First-principles data

formula, symmetry, system, theory, remark, result
the intermediate in the aqueous cleavage of the Ga-N bond of GaF2(H2O)-NHGa(OH)2(H2O) (a cluster model of GaN) by F⁻, -, "3 further explicit waters, etchant at 1 mol/L, a path on which the metal first binds the new group; at this point: with the bond whole and a new group other than water on the metal", ωB97M-V/SMD//B3LYP-D4, -, WBI of the Ga–N bond to the leaving group 0.45; central Ga atomic charge (IAO) 1.35 e; net atomic charge of the leaving N from IAO population analysis -0.95 e
4H-SiC, -, "Mg_Si–B_Si, 4H, q = 0, S = 3/2, Si(k)–Si(k) sites, approx. C1 symmetry", PBEsol on HSE06 geometries, such values missed their lab check; the ground state is unsure; not corrected for spin contamination; values under 150 MHz may be the supercell's; D's sign means little, electron spin dipole-dipole part of the fine-structure parameter D -276 MHz; unsigned ZFS E value (electron spin dipolar term only) 80 MHz
O_i near the a-HfO2/a-In2O3 interface, -, "1.1 Å into the amorphous In2O3 from interface 2, bonded to 2 In + 1 O at charge +2, bonded to 1 Hf + 3 In at charge -2", HSE06, one site in one model, "net spin magnetic moment in charge state -2 0.00 μ_B; shortest interatomic distance from the O atom to a bonded neighbour, Hf, charge state -2 2.027 Å; intrinsic atomic orbital charge, O atom, q = -2 -0.79 e"
aqueous conversion of [Pt(OH)4(H2O)2] and C2H7NO into [Pt(C2H6NO)(OH)3(H2O)] with elimination of 2 H2O, -, "ligand, in any protonation state: ethanolamine", LC-ωPBE-D3(BJ)/SMD//B3LYP-D4 with no outer waters, "not checked against measurements, and ωB97M-V/SMD's mean absolute error on binding constants is 9.3 log units", decadic logarithm of Keq at 25 °C 17.8
isolated Hf adatom at the A-type step (square microfacet) of Ru(0001), -, -, transition-state theory on PBEsol, the same calculation in r2SCAN+rVV10 missed its lab check on barriers, k_edge per path for hopping along the step foot (T = 25 °C) 44 s⁻¹; k_edge per path for hopping along the step foot (T = 100 °C) 6200 s⁻¹; k_edge per path for hopping along the step foot (T = 250 °C) 1.8e+06 s⁻¹; k_edge per path for hopping along the step foot (T = 400 °C) 4e+07 s⁻¹
cassiterite (SnO2), -, "Os_Sn, N↑ − N↓ equivalent to 3 μB at q = +1 and 2 μB at q = 0", r2SCAN, such values missed their lab check, "structural relaxation energy of the q = +1 state from the atomic positions of the q = 0 state 0.63 eV; HR factor, q = +1, starting at the q = 0 geometry 13; effective phonon energy ħΩ in charge state +1, along the +1/0 configuration coordinate 38 meV; structural relaxation energy of the q = 0 state from the atomic positions of the q = +1 state 0.62 eV; HR factor, q = 0, starting at the q = +1 geometry 13; effective phonon energy ħΩ in charge state 0, along the +1/0 configuration coordinate 38 meV"
"rs-CaO (16-f.u. supercell, 2 Ca replaced with Sr)", -, "one quasi-random cell, stress-free, space group Fmmm, pseudocubic axes a ≤ b ≤ c", PBEsol on r²SCAN+rVV10 geometries, not checked against measurements, "site-averaged aa component of the Sr Born effective charge tensor 2.50 e; avg. Sr Born effective charge (BEC, bb component) 2.50 e; mean Sr Born charge Z* parallel to the c axis 2.48 e; site-averaged aa component of the Ca Born effective charge tensor 2.35 e; avg. Ca Born effective charge (BEC, bb component) 2.35 e; mean Ca Born charge Z* parallel to the c axis 2.36 e"
2×1 reconstruction of the clean Ge(001) surface, -, "reaction H2S(g) → SH* + H* (dissociative adsorption) at neighbouring atoms of two dimers in one row (bare Ge and bare Ge), surface cell area 2.56 nm²", r²SCAN+rVV10, this method missed its lab check on barriers, Ea from the adsorbed state 0.21 eV; TS energy vs. separated reactants -0.58 eV; ΔE‡_rev 0.94 eV
NiSi2, Fm-3m, Co on Ni's site near Ni on Si's site, RPBE, not checked against measurements; the real crystal may never be dilute in its defects; probably only metastable against splitting into two defects, formation-energy difference from Co_Si -0.81 eV
Q³ α-cristobalite SiO2(101) surface (4.9 SiOH nm⁻²), -, "band of the O-H stretch of OH bonded to Ru (one mode per cell) at the reacting site after the step O-Ru(C5H5)* + H2O → O-Ru(OH)* + CpH (earlier: RuCp2 binds at O-H and loses Cp as CpH), 1.6 nm² supercell", PBEsol, not checked against measurements; the product may have lower forms, IR intensity per cell with the field normal to the surface 24 km/mol
zinc-blende InP, F-43m, "N on P's site next to a vacancy of P, charge -1, atom: In with 1 N at 2.28 Å, 2 P at 2.63 to 2.76 Å and 1 In at 3.10 Å, 2.3 Å from the defect", r²SCAN ΔSCF, "such values missed their lab check, which had only other elements; one k-point can split like atoms by about 0.3 eV", In 3d core-level binding energy shift from the defect-free crystal -0.47 eV; initial-state In 3d binding-energy shift with respect to the pristine crystal -0.33 eV; final-state term of the In 3d CLS (referenced to the defect-free bulk) -0.14 eV
sphalerite-type CdTe, -, "B_Cd, at the chemical-potential limit giving the lowest formation energy, Δμ(B) = 0 eV, Δμ(Cd) = -1.03 eV (elemental references)", r²SCAN+rVV10 with HSE06 band edges, not checked against measurements, formation energy in the +1 charge state with the Fermi level at the valence band maximum 1.11 eV; defect formation energy at mid-gap 1.89 eV
amorphous indium zinc oxide with an atomic In:Zn ratio of 1:5, -, "O atom (bonded to 1 In and 3 Zn; 3.44 Å from the defect) at an O vacancy with one H 2.7 Å away (charge -1; as H on metal; the missing O was bonded to 4 Zn; the metals nearest to the vacant site are Zn at 1.6 Å, Zn at 1.7 Å, Zn at 1.7 Å, Zn at 2.8 Å and Zn at 3.1 Å)", LAK on r²SCAN geometries, "such values missed their lab check; a learned potential made the glass; metals trap two of the electrons, and in HSE06 such forms are almost never as stable as charge +1", electric quadrupole coupling constant C_Q of the O-17 nucleus 1.81 MHz
the reaction SiH3CH3* → SiH2CH3* + H* on Ni/Si-terminated NiSi(111) precovered with 1.9 acac per nm², -, "1.54 nm² cell, acac: acetylacetonate", rev-vdW-DF2, this method missed its lab check on clean surfaces' barriers; the clean surface's cell may differ in width; it binds differently on the clean surface, difference in gas-referenced transition-state energy between the covered and clean surfaces (covered − clean) 0.04 eV
H interstitial near the Ge(110) interface with GeO2, -, "host a-GeO2, depth from interface 2: 4.8 Å, bonded neighbors: 1 O at q = +1, 1 O at q = -1", TASK, "one site in one model; a metastable level in HSE06; the H stays a proton, with its electrons on the stack's own atoms; its depth differs with its charge; the same calculation in HSE06 missed its lab check", 0/-1 CTL with respect to the VBM of Ge 0.48 eV
intermediate species in the vapor-phase ligand exchange of BBr3 with Al(CH3)2Cl producing BBr2Cl and Al(CH3)2Br, -, "singlet state, old and new bonds both present", r²SCAN-D4//ωB97X-D3(BJ), not checked against measurements, relative enthalpy at 298 K (vs. separated reactants) -34.4 kJ/mol